Simulation summary

1. Ga4N3P (space group I-42m, tetragonal), neutral vacancy on the N sublattice (site 1 of 2), 32-atom supercell, referenced to the pure elements: GGA-PBEsol defect formation enthalpy ΔH_f 2.95 eV
2. In2Al5As7 (space group R3m, rhombohedral): GGA-PBEsol (remark: doubtful: it relaxed to a cell whose proportions differ from the given one's by over 8%) theoretical width of the largest electronic gap close to E_F 0.866 eV, theoretical gap between the highest occupied and lowest unoccupied levels 0.866 eV
3. InGaAl4P6 (space group P1, triclinic): sX-LDA orientationally averaged effective hole mass (harmonic average) 0.294 m0
4. TiPd2In (space group P63/mmc, hexagonal), (10-10) slab, 11.4 Å thick: r²SCAN surface energy per unit area 1.74 J/m²
5. ZrAu2Ga (space group Fm-3m, cubic): TM mean density of states in a window of roughly ±0.4 eV centred on E_F 0.361 states/eV per atom
6. MnNi4Si5Ge (space group Cm, monoclinic): GGA-PBEsol theoretical electronic band gap 0.00 eV
7. Mg3IrZn8 (space group Cm, monoclinic): TM mean density of states in a window of roughly ±0.4 eV centred on E_F 0.223 states/eV per atom
8. LaIrRhAs2 (space group P4/nmm, tetragonal), (100) slab, 8.6 Å thick: rev-vdW-DF2 theoretical electronic band gap 0.00 eV
9. PtTeCl2 (space group P-1, triclinic), freestanding sheet, 2-layer: r2SCAN+rVV10 ionization potential 7.09 eV
10. HfSn2GeO8 (space group P-4m2): evGW0@r2SCAN theoretical width of the largest electronic gap close to E_F 3.916 eV, theoretical gap between the highest occupied and lowest unoccupied levels 3.916 eV
11. YCo3Ir2 (space group P6/mmm, hexagonal): GGA-PBEsol (remark: doubtful: the cell and its end members may not have kept one structure) ΔH_mix relative to YCo5 (P6/mmm) and YIr5 (P6/mmm) 12.10 meV per atom
12. Pt2AgCu4 (space group R3m), (11-20) surface, 4.0 Å film: r²SCAN mean density of states in a window of roughly ±0.2 eV centred on E_F 0.685 states/eV per atom